DFT results

[optPBE-vdW] UBN [Cmcm], (1 0 0) face, slab thickness = 7.1 Å: density of states within about 0.2 eV of the Fermi energy = 1.575 states/eV per atom
[rev-vdW-DF2] ScNbPt2Sn2 [Pmn2_1], (1 0 0) face, slab thickness = 4.4 Å (remark: doubtful: the gap is so narrow that the bands may be crossed or inverted): calculated band gap E_g = 0.10 eV
[WC] SrPdAs [P6_3/mmc] (remark: doubtful): density of states within about 0.4 eV of the Fermi energy = 0.629 states/eV per atom
[EAM (force field)] ZrFeNi3Pd [R3m]: Voigt–Reuss–Hill shear modulus = 64.24 GPa, Hill-averaged Young's modulus = 173.1 GPa, highest phonon frequency at q = 0 for the cell used in the calculation = 404.8 cm^-1, VRH Poisson's ratio = 0.348, longitudinal wave speed c_L in a polycrystal = 5.548 km/s, polycrystalline transverse sound velocity = 2.682 km/s
[r2SCAN+SOC] Zr4PdPt3In8 [I4/mmm]: calculated band gap E_g = 0.00 eV
[DFT (r2SCAN)] PtNi2CuAl4 [Pmmm]: density of states within about 0.4 eV of the Fermi energy = 0.306 states/eV per atom
[DFT (PBEsol)] ScZn2Ge [P4/mmm], neutral zinc on the scandium site (Zn_Sc), 32-atom cell, chemical potentials of the pure elements: formation enthalpy = 3.10 eV
[hybrid DFT (HSE06)] HfTiInN [P-3m1], neutral N vacancy (next to 6 Ti), 32-atom cell: density of states within about 0.4 eV of the Fermi energy = 0.375 states/eV per atom
[DFT (PBEsol)] NaPrS2 [R-3m], (11-20) surface, 6.1 Å film: mean nearest-neighbor separation = 2.733 angstrom, slab thickness d between the centres of the outermost atoms = 3.974 angstrom, minimum nearest-neighbour distance = 2.686 angstrom
[hybrid DFT (HSE06)] YRhNiB2C [I-4m2], (1 0 0) face, slab thickness = 3.6 Å: calculated band gap E_g = 0.00 eV
[HISS] K2LiSb [Cmcm], sodium on the lithium site (Na_Li), 1 out of 8: calculated widest gap in the density of states around E_F = 1.409 eV, calculated electronic gap between occupied and empty levels = 1.409 eV
[DFT (PBEsol)] VB3 [C2/m]: Debye temperature (elastic) = 1231 K
[hybrid DFT (HSE06)] Sc4CSn2 [I4/mmm], (001) surface, 7.4 Å film: calculated band gap E_g = 0.55 eV
[DFT (PBEsol)] CaIn2TiO6 [R3], mercury on the indium site (Hg_In) (site 2 of 2), 1 out of 14: cell spin magnetic moment = 1 μB, maximum site-projected spin moment = 0.145 μB
[HSE06+D3(BJ)] Bi2Sb2STe5 [Cm], arsenic on the tellurium site (As_Te) (site 5 of 5), 1 out of 15: calculated widest gap in the density of states around E_F = 0.468 eV, calculated electronic gap between occupied and empty levels = 0.000 eV
[SevenNet-0 (machine-learned potential)] Li2TlAsS4 [I-42m] (remark: doubtful: it relaxed to a cell whose proportions differ from the given one's by over 8%): bulk elastic modulus = 22 GPa